Simulation summary

Calculations on the (01-13) surface plane of SnTe2 (P-3m1) with r2SCAN+rVV10 yield a work function Φ of 5.04 eV.
Calculations on the (11-20) surface plane of CuSiP (R3m) with r2SCAN yield an E_surf of 0.70 J/m^2.
Calculations on the (311) surface plane of Ga6ZnSiAs8 (F-43m) with r2SCAN yield an E_surf of 0.91 J/m^2.
With r2SCAN, we obtain for Sc6SiS5 (C2/m) a G of 62 GPa and a Young's modulus of elasticity of 154 GPa.
With r2SCAN, we obtain for Na2SnS3 (C2/m) a total magnetic moment per atom of 0.00 μB per atom.
With HSE06, we obtain for ZrIBr (Cm) a calculated band gap of 1.01 eV.
Calculations on half-Heusler NiTiSi (temperature: 300, grain: 20) with r2SCAN yield a r2SCAN BTE lattice thermal conductivity along c at 300 K of 38.34 W/m·K.
Calculations on Bi3SbAs2 (Cm) with r2SCAN yield a V/N of 30.4 Å³ per atom.
With r2SCAN, we obtain for GaIn2Pd2 (P-3m1) a V/N of 18.6 Å³ per atom.
Calculations on SnCaSCl2 (Imm2) with HSE06 yield a calculated smallest direct gap of 3.23 eV and a calculated SOC-corrected band gap of 2.96 eV.
With r2SCAN, we obtain for MgK2Sb (P4/nmm) a formation enthalpy of -0.55 eV atom⁻¹.
Calculations on ScSiSe (P4/nmm) with r2SCAN yield a calculated band gap of 0.00 eV.
With r2SCAN, we obtain for HfTiMoC3 (P-3m1) a total magnetic moment per atom of 0.00 μB per atom.
With HSE06, we obtain for Nb2Ti2Zn2CaO12 (R-3) a calculated band gap of 5.06 eV.
With Eliashberg theory (on r2SCAN's linear response, with PBEsol's spin-orbit correction), we obtain for Hf2TiN3 (I4/mmm) (spin-orbit: if heavy) an isotropic Eliashberg T_c of 13.5 K, an anisotropic Eliashberg T_c (r2SCAN, with any spin-orbit correction) of 17.4 K, an electron-phonon coupling parameter λ_el-ph of 1.05, a logarithmic moment ω_log of the Eliashberg spectral function at the r2SCAN level, after any spin-orbit correction of 18.7 meV, a r2SCAN electronic specific heat coefficient γ, including any spin-orbit correction of 9.83 mJ/(mol K²) and an intrinsic London penetration depth from r²SCAN, with any correction for spin-orbit coupling of 41 nm.
With r2SCAN, we obtain for Nb2CH (P3m1) a total magnetic moment per atom of 0.00 μB per atom.